Simulation summary

Calculations on Cu$_{2}$CdSnTe$_{2}$S$_{2}$ (C2) with r2SCAN+rVV10 yield an atomic volume of 25 A^3/atom. Calculations on ordered CdSn$_{0.5}$Ge$_{0.5}$P$_{2}$ (I-4) with r²SCAN yield a G of 35 GPa and an elastic modulus of 89 GPa. With r²SCAN, we obtain for PtSi$_{3}$P$_{2}$ (P1) an attenuation length at a wavelength of 30.4 nm from time-dependent DFT of 48.8 nm, an attenuation length at a wavelength of 58.4 nm from time-dependent DFT of 20.7 nm, a TDDFT reflectance at 30.4 nm of 0.40 %, a TDDFT reflectance at 58.4 nm of 14.0 % and an absorption length ratio L$_{abs}$(30.4 nm)/L$_{abs}$(58.4 nm) of 2.4. With r2SCANh, we obtain for Na$_{7}$BiO$_{6}$ (R3) an atomic volume of 13 A^3/atom. With r2SCAN+D4, we obtain for As$_{2}$Te (P-3m1) a width of the spectral range with hyperbolic behavior of 0.00 eV, a C*$_{ab}$ of 5, a perceptual lightness L* of 87, an a* value of 1, a b* of -5 and a solar absorptance of a flat surface of 32 %. With r2SCANh, of the electrons alone, at long wavelengths, we obtain for TlTaO$_{4}$ (P2/c) a linear birefringence of 0.124 and an index of refraction of 2.245. With HSE06, we obtain for Gd$_{3}$YO$_{6}$ (R-3) a calculated smallest direct gap of 5.52 eV and a calculated energy gap including spin-orbit interaction of 5.51 eV. Calculations on Ba$_{3}$ZnO (Pm-3m) with r²SCAN yield a bulk modulus K of 32 GPa. With HSE06+D3, we obtain for Bi$_{4}$Al$_{2}$S$_{9}$ (P-3c1) a net magnetization of 0.0 μB/atom. Calculations on double perovskite Ba$_{2}$SmSbO$_{6}$ with HSE06 (remark: 4f levels left out) yield a calculated smallest direct gap of 5.83 eV and a calculated energy gap including spin-orbit interaction of 5.82 eV. With r²SCAN, we obtain for Sc3GeN2 (P63/mmc) a phonon mean free path at 50% cumulative lattice thermal conductivity at 300 K (BTE, r2SCAN) of 48.5 nm and a four-phonon scattering fraction for heat-carrying modes at 300 K from the Boltzmann transport equation with r2SCAN of 9.2 %. With r²SCAN, we obtain for the (011) surface plane of lead aluminate (PbAl$_{2}$O$_{4}$) (Ama2) a surface energy per unit area of 1.2 J m⁻².